As measured, MnGaGe (P4/nmm) has a saturation magnetisation of 0.417 T (293 K). With r2SCAN meta-GGA, we obtain for MnGaGe (space group I4/mmm) a saturation magnetic polarisation Js of 0.75 T and a spin polarization at the Fermi level of -24 %.
Calculations on Tl3LaSb2Se6 (space group #12) with r2SCAN+rVV10 yield an EFG Vzz (La) of 5.01 ×10²¹ V/m², a ηQ(La) of 0.40, a magnitude of the La quadrupole coupling constant of 24.9 MHz, a highest La NQR frequency of 5.26 MHz, an EFG Vzz (Sb) of -2.07 ×10²¹ V/m² and a ηQ(Sb) of 0.34.
With r2SCAN+rVV10, we obtain for SnAs (space group #107) an imaginary part of the interband dielectric function at 0.5 eV of 0.00, an imaginary part of the interband dielectric function at 0.75 eV of 0.00, an imaginary part of the interband dielectric function at 1 eV of 0.08, an imaginary part of the interband dielectric function at 1.25 eV of 2.0, an imaginary part of the interband dielectric function at 1.5 eV of 7.8 and an imaginary part of the interband dielectric function at 2 eV of 30.
Calculations on ZrTa2B6 (space group #191) with r2SCAN meta-GGA yield a minimum B–B interatomic distance of 1.77 Å, a Ta–B nearest-neighbor distance of 2.46 Å and a Zr–B nearest-neighbor distance of 2.48 Å.
With r2SCAN meta-GGA, we obtain for Ba2HoCu3O6 (space group #123) an electron effective mass in the ab plane of 0.67 mₑ and an electron effective mass along [001] of 25 mₑ.
Calculations on Mg2PdSn (space group #194) with HSE06 hybrid DFT yield a calculated band gap of 0.0 eV.
Calculations on Tl3SmBi2S6 (space group #12) with r2SCAN+rVV10 yield an electron band mass of 0.27 mₑ.
With HSE06 hybrid DFT, we obtain for Tl4Tb3ErS8 (space group R-3m) (remark: 4f levels left out) a calculated E_gap with SO coupling of 1.90 eV.
Calculations on AgHgCl (space group Pmn21) with r2SCAN+rVV10 yield an average Ag Bader charge of 0.47 e, an average Hg Bader charge of 0.12 e and an average Cl Bader charge of -0.59 e.
With r2SCAN+rVV10, we obtain for CsCuPS4 (space group #140) a ΔEf of -0.7 eV per atom.
With HSE06 hybrid DFT, we obtain for Li4BaN2 (space group #141) a calculated band gap of 1.6 eV.
With r2SCAN meta-GGA, we obtain for Ba2Pt4ZnGe3 (space group #115) a per-atom electron population of the occupied Ba(5p) states of 6.0, a band center ε_5p − EF of occupied Ba states of -13.19 eV, a per-atom electron population of the occupied Pt(5d) states of 9.1, a band center ε_5d − EF of occupied Pt states of -3.38 eV, a per-atom electron population of the occupied Zn(3d) states of 10 and a band center ε_3d − EF of occupied Zn states of -7.37 eV.
Calculations on C15H16N2O6 (space group #4) with r2SCAN+rVV10 yield a H–O nearest-neighbor distance of 0.98 Å, a C–H nearest-neighbor distance of 1.08 Å, a C–O nearest-neighbor distance of 1.20 Å, a C–N nearest-neighbor distance of 1.33 Å, a minimum C–C interatomic distance of 1.39 Å and an O–N nearest-neighbor distance of 1.39 Å.
With r2SCAN meta-GGA, we obtain for Ti2NbBi (space group #123) a shear modulus of 62.6 GPa, an elastic modulus (E) of 161 GPa, a Poisson's ratio σ of 0.29, a theoretical density of 8.72 g/cm^3, an inverse volume compressibility of 126 GPa and a universal anisotropy of 0.08.
With r2SCAN meta-GGA, we obtain for TiW4Si10 (space group #139) a shear modulus of 187 GPa, an elastic modulus (E) of 434 GPa, a Poisson's ratio σ of 0.16, a theoretical density of 8.72 g/cm^3, an inverse volume compressibility of 213 GPa and a universal anisotropy of 0.22.
With r2SCAN+U, we obtain for MnSO4 (space group #31) an electron effective mass along a of 0.54 mₑ, an electron effective mass along [001] of 0.54 mₑ and a conduction-band effective mass along b of 0.59 mₑ.